DFT results

Task: estimate the r2SCAN result for the (100) surface of HfZrPt2Ge2 in P-4m2 (remark: may be polar).
Answer: surface energy σ 2.12 J m-2

Q: What does r2SCAN give for a (20-21)-oriented Be2Ni2Si surface in P3m1 (spin-paired calculation)?
A: The surface energy σ is 2.12 J m-2.

Task: estimate the r2SCAN result for a (010)-oriented AlN surface in Pmn21.
Answer: surface energy σ 2.14 J m-2

Task: estimate the r2SCAN+rVV10 result for the (100) surface of Li2PbSiTe4 in I-42m.
Answer: surface energy σ 0.35 J m-2

Q: What does r2SCAN give for a (0001)-oriented FeMn4Ge3 surface in P-31m?
A: The surface energy σ is 1.27 J m-2.

Task: estimate the r2SCAN result for a (11-20)-oriented FeCuLa2O6 surface in R-3.
Answer: surface energy σ 1.04 J m-2

Q: What does r2SCAN give for a (010)-oriented Sc5BiSe4 surface in Immm?
A: The surface energy σ is 0.46 J m-2.

Task: estimate the r2SCAN result for a (100)-oriented Ni4FeGd surface in Cmmm.
Answer: surface energy σ 2.12 J m-2

Q: What does r2SCAN+rVV10 give for the (02-21) surface of AcN in R3m?
A: The surface energy σ is 1.10 J m-2.

Q: What does r2SCAN give for a (101)-oriented Sn2Rb2O3 surface in P42/nnm?
A: The surface energy σ is 0.49 J m-2.

Task: estimate the r2SCAN+rVV10 result for the (110) surface of MgAl2SiP4 in I-4.
Answer: surface energy σ 1.24 J m-2

Q: What does r2SCAN+rVV10 give for a (001)-oriented Bi2Pb12Se15 surface in Cmcm?
A: The surface energy σ is 0.29 J m-2.

Q: What does r2SCAN+rVV10 give for the (101) surface of ScIrTe in Pnma?
A: The surface energy σ is 0.92 J m-2.

Q: What does r2SCAN+rVV10 give for a (111)-oriented AlSc3O surface in Pm-3m?
A: The surface energy σ is 1.62 J m-2.

Q: What does r2SCAN give for a (101)-oriented Sn2Ga8O15 surface in C2/c (remark: perhaps lowered by a distortion)?
A: The surface energy σ is 0.19 J m-2.

Q: What does r2SCAN+rVV10 give for a (112)-oriented AuBiTe surface in C2/c?
A: The surface energy σ is 0.52 J m-2.

Q: What does r2SCAN give for the (31-1) surface of SrSnTe2 in C2/m?
A: The surface energy σ is 0.21 J m-2.

Task: estimate the r2SCAN result for a (111)-oriented NiMgLi2O4 surface in P2/c (spin-paired calculation).
Answer: surface energy σ 1.61 J m-2

Task: estimate the r2SCAN+rVV10 result for a (010)-oriented BeCs2GeTe4 surface in Cc.
Answer: surface energy σ 0.30 J m-2

Q: What does r2SCAN give for a (0001)-oriented Al4ThC4 surface in P-3m1?
A: The surface energy σ is 1.28 J m-2.

Q: What does r2SCAN+U give for a (112)-oriented TiPt2O6 surface in P42/mnm?
A: The surface energy σ is 1.77 J m-2.

Q: What does r2SCAN give for the (100) surface of NbNiIr in Pnma (no spin)?
A: The surface energy σ is 2.26 J m-2.

Task: estimate the r2SCAN+rVV10 result for the (100) surface of CdTeO3 in Pbca.
Answer: surface energy σ 0.53 J m-2

Q: What does r2SCAN give for a (20-1)-oriented Fe2SrO4 surface in P21?
A: The surface energy σ is 1.18 J m-2.